DFT results

Within LAK on r²SCAN geometries, an O atom (bonded to 2 Ga and 1 Zn; 3.05 Å from the defect) at an O vacancy holding one H (charge +1; as H on metal; the missing O was bonded to 2 Ga and 2 Zn; nearest metals Zn at 1.9 Å, Ga at 1.9 Å, Zn at 2.4 Å, Ga at 2.4 Å and Zn at 3.4 Å) in non-crystalline Ga-Zn oxide of metal composition Ga:Zn = 2:1 (remark: such values missed their lab check; a learned potential made the glass) is found to have a ¹⁷O C_Q of 4.87 MHz.
Within HSE06 on r²SCAN geometries, an O atom (bonded to 1 In and 2 Ga; 2.71 Å from the defect) at an O vacancy holding one H (charge -1; as H on metal; the missing O was bonded to 2 In and 1 Zn; nearest metals In at 1.8 Å, In at 1.9 Å, Zn at 2.2 Å, Ga at 3.3 Å and Zn at 3.5 Å) in a-InGaZnO₄ model prepared by cooling at 3 K/ps (remark: such values missed their lab check; a learned potential made the glass; it may ionize in a larger cell; metals trap two of the electrons, and in HSE06 such forms are almost never as stable as charge +1) is found to have a ¹⁷O C_Q of 5.81 MHz.
An O atom (bonded to 3 Zn; 3.59 Å from the defect) at interstitial H (charge -1; as a hydroxyl; nearest metals Zn at 2.5 Å, Zn at 2.5 Å, Zn at 3.3 Å, Zn at 3.4 Å and Zn at 3.6 Å) in non-crystalline Ga-Zn oxide of metal composition Ga:Zn = 1:5 was studied in LAK on r²SCAN geometries (remark: such values missed their lab check; a learned potential made the glass; it may ionize in a larger cell; metals trap two of the electrons, and in HSE06 such forms are almost never as stable as charge +1), where its ¹⁷O C_Q equals 4.29 MHz.
An O atom (bonded to 2 In and 1 Ga at 1.83 to 2.15 Å) in amorphous multicomponent oxide with In, Ga and Zn cations in a mole ratio of 1:4:1 (defect-free, quenched sample 8) was studied in r²SCAN (remark: such values missed their lab check; a learned potential made the glass), where its ¹⁷O C_Q equals 4.84 MHz and its electric-field-gradient (EFG) asymmetry η equals 0.54.
Within HSE06 on r²SCAN geometries, an O atom (bonded to 1 Ga and 4 Zn; 3.01 Å from the defect) at an O vacancy (charge 0; the missing O was bonded to 1 In, 1 Ga and 2 Zn; nearest metals Zn at 1.6 Å, Zn at 1.6 Å, In at 2.0 Å, Ga at 2.3 Å and Zn at 3.3 Å) in amorphous multicomponent oxide with In, Ga and Zn cations in a mole ratio of 2:1:3 (remark: such values missed their lab check; a learned potential made the glass) is found to have a ¹⁷O C_Q of -1.27 MHz.
An O atom (bonded to 2 In and 2 Zn; 2.64 Å from the defect) at an O vacancy (charge +2; the missing O was bonded to 2 In, 1 Ga and 1 Zn; nearest metals In at 2.1 Å, Zn at 2.3 Å, Ga at 2.5 Å, In at 2.7 Å and In at 3.4 Å) in amorphous multicomponent oxide with In, Ga and Zn cations in a mole ratio of 4:2:3 was studied in r²SCAN (remark: such values missed their lab check; a learned potential made the glass), where its ¹⁷O C_Q equals 3.24 MHz and its electric-field-gradient (EFG) asymmetry η equals 0.15.
Within LAK on r²SCAN geometries, an O atom (bonded to 3 Ga; 2.50 Å from the defect) at an O vacancy holding two H (charge +2; as one H on metal and a hydroxyl; the missing O was bonded to 3 Ga; nearest metals Ga at 1.8 Å, Ga at 2.1 Å, Ga at 2.1 Å, Ga at 3.1 Å and Ga at 3.6 Å) in amorphous In-Ga oxide (In:Ga = 1:5) (remark: such values missed their lab check; a learned potential made the glass) is found to have a ¹⁷O C_Q of 4.92 MHz.
An O atom (bonded to 1 In and 3 Zn; 3.53 Å from the defect) at an O vacancy (charge 0; the missing O was bonded to 1 In and 3 Zn; nearest metals Zn at 1.6 Å, Zn at 2.1 Å, Zn at 2.3 Å, In at 2.6 Å and Zn at 3.3 Å) in non-crystalline In-Zn oxide of metal composition In:Zn = 1:5 was studied in LAK on r²SCAN geometries (remark: such values missed their lab check; a learned potential made the glass), where its ¹⁷O C_Q equals -1.89 MHz.
An O atom (bonded to 1 In and 3 Ga; 3.82 Å from the defect) at an O vacancy (charge +2; the missing O was bonded to 1 In and 2 Ga; nearest metals Ga at 2.2 Å, In at 2.2 Å, Ga at 2.8 Å, Zn at 3.0 Å and In at 3.1 Å) in amorphous multicomponent oxide with In, Ga and Zn cations in a mole ratio of 2:3:1 was studied in r²SCAN (remark: such values missed their lab check; a learned potential made the glass), where its ¹⁷O C_Q equals -2.44 MHz and its electric-field-gradient (EFG) asymmetry η equals 0.61.
An O atom (bonded to 4 In; 3.44 Å from the defect) at an O vacancy (charge 0; the missing O was bonded to 1 In and 2 Ga; nearest metals In at 1.5 Å, Ga at 1.9 Å, In at 3.2 Å, Ga at 3.2 Å and Ga at 3.4 Å) in non-crystalline In-Ga oxide of metal composition In:Ga = 2:1 was studied in r²SCAN (remark: such values missed their lab check; a learned potential made the glass; includes a lasting rearrangement of the glass), where its ¹⁷O C_Q equals 0.80 MHz and its electric-field-gradient (EFG) asymmetry η equals 0.61.
Within HSE06 on r²SCAN geometries, an O atom (bonded to 3 Ga at 1.91 to 2.03 Å) in non-crystalline Ga₂O₃ (defect-free, quenched sample 7) (remark: such values missed their lab check; a learned potential made the glass) is found to have a ¹⁷O C_Q of 3.25 MHz.
An O atom (bonded to 4 Zn at 1.90 to 2.07 Å) in non-crystalline In-Zn oxide of metal composition In:Zn = 1:3 (defect-free, quenched sample 5) was studied in r²SCAN (remark: such values missed their lab check; a learned potential made the glass; the sign means little, as η is near 1), where its ¹⁷O C_Q equals 1.99 MHz and its electric-field-gradient (EFG) asymmetry η equals 1.